Computed values

With TPSS, we obtain for Pt2Si3V [Pmc21] (ε_biax = -1.2% in the (001) plane) a density of states within about 0.4 eV of the Fermi level of 0.336 states/eV per atom. With DFT-PBE, we obtain for fluorite-type cobalt disilicide [Fm-3m] ([110], [001] shear strain component = +4.5%) a density of states within about 0.2 eV of the Fermi level of 0.358 states/eV per atom, a mean Fermi velocity of 7.119 10⁵ m/s, an energy relative to the unstrained cell of 7.474 meV/atom and a shear stress of 3.973 GPa.